First-principles data

r2SCAN meta-GGA gives an extra lead atom in CH2-bridged organosilicate glass (SiCOH) with a CH2 bridge fraction of 0.25 (charge 0, mean over cells' lowest sites) (remark: not checked against measurements; the glass is a bond-switching model) a solution energy (against bulk Pb) of 1.96 eV and a solution energy (against a free Pb atom) of -0.86 eV. r2SCAN on r2SCAN+rVV10 geometries gives one triplet O2 molecule in MgAl2O4 with an amorphous structure (at one cell's lowest site, centred 2.29 Å from the nearest atom of the undisturbed glass, closest contact O to Mg 2.24 Å) (remark: not checked against measurements; a learned potential made the glass; bonds of the glass change; the search can miss sites where the gas takes an electron or reacts) a solution energy (from the free gas, negative if bound) of 0.59 eV. DD-PBE0 on r2SCAN geometries predicts that a single Cr atom inserted into an amorphous SiCN:H network with 39 at.% H (charge 0, mean over cells' lowest sites) (remark: not checked against measurements; the glass is a bond-switching model) has a solution energy (against a free Cr atom) of -1.44 eV. optB86b-vdW on r2SCAN geometries predicts that the Sc_Ta defect in Ta2C (P-3m1) (rich limits set by the pure elements or spontaneous vacancies, ignoring other compounds) (remark: not checked against measurements) has a solution energy (Ta-rich, Sc from bulk Sc) of 0.46 eV and a solution energy (C-rich, Sc from bulk Sc) of -0.54 eV. optB86b-vdW on r2SCAN geometries predicts that the Re_Al defect in Al3Ru2 (I4/mmm) (the lowest of the inequivalent sites) (remark: not checked against measurements) has a solution energy (against bulk Re and bulk Al) of 1.79 eV. r2SCAN meta-GGA predicts that interstitial F in Ti2AlN (P63/mmc) (most stable site, F next to 3 Al and 2 Ti, F taken from HF with release of H2) (remark: not checked against measurements) has a solution energy (without zero-point energy) of 0.15 eV and a solution energy (with zero-point energy) of 0.08 eV. optB86b-vdW on r2SCAN geometries predicts that the Cu_Ni defect in Ni3Si (Pm-3m) (remark: not checked against measurements) has a solution energy (against bulk Cu and bulk Ni) of 0.43 eV. r2SCAN meta-GGA gives the Rh_Ta defect in TaSi2 (P6_222) (rich limits set by the pure elements or spontaneous vacancies, ignoring other compounds) (remark: not checked against measurements) a solution energy (Ta-rich, Rh from bulk Rh) of 1.07 eV and a solution energy (Si-rich, Rh from bulk Rh) of -0.31 eV. PBEsol on r2SCAN geometries gives the Ge_Ru defect in RuSi (Pm-3m) (remark: not checked against measurements; may not be converged with the cell's size) a solution energy (against bulk Ge and bulk Ru) of 4.65 eV. RPBE on r2SCAN geometries gives the Sb_W defect in WSi2 (I4/mmm) (remark: not checked against measurements; may not be converged with the cell's size) a solution energy (against bulk Sb and bulk W) of 6.67 eV. r2SCAN meta-GGA predicts that O at a vacancy trap on the N sublattice of TaTiN2 (I4_1/amd) (O next to 3 Ta and 3 Ti and 2 N, including the vacancy's formation, O taken from O2 gas, removed N referred to the pure element) (remark: not checked against measurements; the real crystal is probably full of vacancies, unlike this ideal one) has a solution energy (without zero-point energy) of -1.47 eV and a solution energy (with zero-point energy) of -1.46 eV. PBEsol on r2SCAN geometries gives the Hf_V defect in V2N (P-31m) (rich limits set by the pure elements or spontaneous vacancies, ignoring other compounds) (remark: not checked against measurements) a solution energy (V-rich, Hf from bulk Hf) of 0.41 eV and a solution energy (N-rich, Hf from bulk Hf) of -1.28 eV. r2SCAN meta-GGA predicts that rhodium interstitial in amorphous In2O3 (charge +3, Fermi level at mid-gap, mean over cells' lowest sites) (remark: not checked against measurements; a learned potential made the glass; charge or spin leaves the guest in some cells) has a solution energy (against bulk Rh) of -1.56 eV and a solution energy (against a free Rh atom) of -6.97 eV. optB86b-vdW on r2SCAN geometries predicts that the Bi_Ni defect in NiSi (Pnma) (rich limits set by the pure elements or spontaneous vacancies, ignoring other compounds) (remark: not checked against measurements) has a solution energy (Ni-rich, Bi from bulk Bi) of 6.11 eV and a solution energy (Si-rich, Bi from bulk Bi) of 5.12 eV. PBE0-D3(BJ) on r2SCAN+rVV10 geometries predicts that one Xe atom in amorphous H12Si108 (a-Si:H, 10 at.% H) (at one cell's lowest site, centred 2.55 Å from the nearest atom of the undisturbed glass, closest contact Xe to H 2.72 Å) (remark: not checked against measurements; a learned potential made the glass) has a solution energy (from the free gas, negative if bound) of -0.37 eV. RPBE on r2SCAN geometries predicts that the Cd_N defect in Ta4N3 (I4/mmm) (vacancy-ordered rock-salt structure, the lowest of the inequivalent sites) (remark: not checked against measurements) has a solution energy (against bulk Cd and N2) of 9.18 eV. optB86b-vdW on r2SCAN geometries predicts that the Be_W defect in WN (Pm-3m) (rich limits set by the pure elements or spontaneous vacancies, ignoring other compounds) (remark: not checked against measurements) has a solution energy (W-rich, Be from bulk Be) of 1.96 eV and a solution energy (N-rich, Be from bulk Be) of 0.87 eV. PBEsol on r2SCAN geometries gives Sc on Al's site in RhAl (Pm-3m) (remark: not checked against measurements) a solution energy (against bulk Sc and bulk Al) of 0.08 eV. RPBE on r2SCAN geometries gives Mn on Si's site in RhSi (Pnma) (rich limits set by the pure elements or spontaneous vacancies, ignoring other compounds) (remark: not checked against measurements) a solution energy (Rh-rich, Mn from bulk Mn) of 0.59 eV and a solution energy (Si-rich, Mn from bulk Mn) of 2.17 eV. optB86b-vdW on r2SCAN geometries gives the Sb_Ti defect in TiSi (Pnma) (rich limits set by the pure elements or spontaneous vacancies, ignoring other compounds) (remark: not checked against measurements) a solution energy (Ti-rich, Sb from bulk Sb) of 4.92 eV and a solution energy (Si-rich, Sb from bulk Sb) of 3.38 eV. RPBE on r2SCAN geometries gives the Bi_B defect in HfB2 (P6/mmm) (rich limits set by the pure elements or spontaneous vacancies, ignoring other compounds) (remark: not checked against measurements; may not be converged with the cell's size) a solution energy (Hf-rich, Bi from bulk Bi) of 9.97 eV and a solution energy (B-rich, Bi from bulk Bi) of 11.43 eV. RPBE on r2SCAN geometries gives vanadium replacing Ta in TaB2 (P6/mmm) (remark: not checked against measurements) a solution energy (against bulk V and bulk Ta) of -0.24 eV. r2SCAN meta-GGA predicts that interstitial S in MoN (Pnma) (most stable site, S takes a site of N and pushes that atom out, S next to 6 Mo and 7 N, host N displaced off the lattice sites, S taken from H2S with release of H2) (remark: not checked against measurements; the defect's cell may have distorted, which slightly raises its energy; the small cell strains the interstitial, raising its energy) has a solution energy (without zero-point energy) of 4.26 eV and a solution energy (with zero-point energy) of 4.21 eV. DD-PBE0 on r2SCAN geometries predicts that the Ti interstitial defect in hydrogenated amorphous silicon nitride with excess Si (SiN:H, 13 at.% H) (charge +3, Fermi level at mid-gap, mean over cells' lowest sites) (remark: not checked against measurements; the glass is a bond-switching model; the guest binds to a flaw of the glass in some cells) has a solution energy (against a free Ti atom) of -1.00 eV. r2SCAN+rVV10 on rescaled r2SCAN geometries predicts that S trapped at a vacancy of Al in Ni3Al (Pm-3m) (S next to 12 Ni, including the vacancy's formation, S taken from S2 gas, removed Al referred to the pure element) (remark: not checked against measurements; run without spin, though r2SCAN would give the crystal moments) has a solution energy (without zero-point energy) of 1.31 eV and a solution energy (with zero-point energy from r2SCAN) of 1.32 eV. PBE0-D3(BJ) on r2SCAN+rVV10 geometries gives one Kr atom in Nb2O5 with an amorphous structure (at one cell's lowest site, centred 2.72 Å from the nearest atom of the undisturbed glass, closest contact Kr to O 2.92 Å) (remark: not checked against measurements; a learned potential made the glass) a solution energy (from the free gas, negative if bound) of 0.32 eV. r2SCAN+rVV10 on r2SCAN geometries predicts that rhodium interstitial in amorphous Al2SiO5 (charge 0, mean over cells' lowest sites) (remark: not checked against measurements; a learned potential made the glass) has a solution energy (against bulk Rh) of 2.91 eV and a solution energy (against a free Rh atom) of -2.88 eV. r2SCAN meta-GGA gives the Ir_N defect in Nb2N (P-31m) (the lowest of the inequivalent sites) (remark: not checked against measurements) a solution energy (against bulk Ir and N2) of 6.68 eV. optB86b-vdW on r2SCAN geometries predicts that the In_Al defect in AlRu (Pm-3m) (rich limits set by the pure elements or spontaneous vacancies, ignoring other compounds) (remark: not checked against measurements) has a solution energy (Ru-rich, In from bulk In) of 0.78 eV and a solution energy (Al-rich, In from bulk In) of 2.04 eV. r2SCAN on r2SCAN+rVV10 geometries predicts that one H2 molecule in amorphous Zr2Al2O7 (at one cell's lowest site, centred 2.08 Å from the nearest atom of the undisturbed glass, closest contact H to O 1.94 Å) (remark: not checked against measurements; a learned potential made the glass; for the intact gas, which may also react with the glass) has a solution energy (from the free gas, negative if bound) of 0.49 eV. r2SCAN+rVV10 on rescaled r2SCAN geometries gives Br bound to a monovacancy in Al (Fm-3m) (Br next to 12 Al, including the vacancy's formation, Br taken from HBr with release of H2) (remark: not checked against measurements) a solution energy (without zero-point energy) of 2.56 eV and a solution energy (with zero-point energy from r2SCAN) of 2.54 eV. RPBE on r2SCAN geometries gives Pt on Ti's site in TiB2 (P6/mmm) (rich limits set by the pure elements or spontaneous vacancies, ignoring other compounds) (remark: not checked against measurements; may not be converged with the cell's size) a solution energy (Ti-rich, Pt from bulk Pt) of 5.66 eV and a solution energy (B-rich, Pt from bulk Pt) of 2.55 eV.